DFT results

DD-PBE0 predicts that O_i in a-In-Zn-O (In:Zn = 1:1) (remark: a learned potential made the glass; not checked against measurements; it may sooner change its charge at most sites; a lower hop is often missed; the sites that gave a value needn't be typical) has a standard deviation over sites of the lowest single-hop barrier (charge -2, the spare oxide ion moves on) of 0.25 eV.
HSE06 gives interstitial O in amorphous InGaZnO4 of low density (5.24 g/cm³) (remark: a learned potential made the glass; not checked against measurements; it may sooner change its charge at some sites; a lower hop is often missed; the sites that gave a value needn't be typical) a standard deviation over sites of the lowest single-hop barrier (charge -2, the spare oxide ion moves on) of 0.41 eV.
HSE06 (relaxed in HSE06) predicts that the Cl_O defect in a-Ga-Zn-O (Ga/Zn = 1/1) (remark: a learned potential made the glass; not checked against measurements; a lower hop is often missed; one hop doesn't show how mobile it is) has a standard deviation over sites of the lowest single-hop barrier (charge +1, Cl moves to another place) of 0.57 eV.
DD-PBE0 gives amorphous Ga2O3 containing an Cl_i defect (remark: a learned potential made the glass; not checked against measurements; a lower hop is often missed; one hop doesn't show how mobile it is) a standard deviation over sites of the lowest single-hop barrier (charge -1, Cl moves to another place) of 0.63 eV.
HSE06 gives the O-site F dopant in amorphous InGaZnO (In/Ga/Zn = 2/3/1) (remark: a learned potential made the glass; not checked against measurements; a lower hop is often missed; one hop doesn't show how mobile it is) a standard deviation over sites of the lowest single-hop barrier (charge +1, F moves to another place) of 0.60 eV.